Computed values

crystal & symmetry & system & functional & WF [eV] \\
\hline
RhIn2 (1 1 1) surface & Fm-3m & 3.6 Å film & r2SCAN+SOC & 4.27 \\
IrRhGe4 (1 1 0) surface & I4_1/amd & 4.2 Å film & HSE06 & 4.78 \\
Co2PtTe6 (11-20) surface & P-31m & 6.7 Å film & EV93 & 4.55 \\
LaYNiCu & Amm2 & (010) surface, 11.3 Å film & r2SCAN & 3.13 \\
PuSb & Fm-3m & (001) surface, 9.2 Å film & HSEsol & 4.07 \\
Nb3Si2 (1 0 0) surface & P4/mbm & 6.7 Å film & HSE06 & 4.20 \\
MgAu2ZnAl (11-20) surface & P3m1 & 8.9 Å film & r2SCAN & 4.36 \\
HfTi2V2N5 & I4/mmm & (110) surface, 6.3 Å film & r2SCAN+SOC & 2.90 \\